Formula, Case, Functional, Remark, Result
a free-standing (011) film of 8 cation layers cut from polar orthorhombic (Pca21) HfO2, "polar axis c, with 1 × (O replaced by N on the positive face and H⁺ added on the negative face) per 37 Å² cell", LDA on r2SCAN+rVV10 geometries, "not checked against measurements; rough, as the bare film leaves this phase", "energy change from the bare film (per pair of charges put on the faces, taking up NH3 and giving off H2O, negative if favorable) 1.888 eV"
vacuum-separated ZrO₂ (001) slab containing 4 cation planes and constructed from the non-centrosymmetric orthorhombic structure (space group Pca2_1), "polar axis: c, substitution: O → 2 F, substitutions per face per cell: 2, cell area: 27 Å², face labels: by as-cut polarization", r2SCAN+rVV10, "not checked against measurements; the film left that phase as it relaxed, and what it became depends on the search; rough, as the bare film leaves this phase", "energy change from the bare film (per O replaced by 2 F, taking up HF and giving off H2O, negative if favorable) -2.627 eV"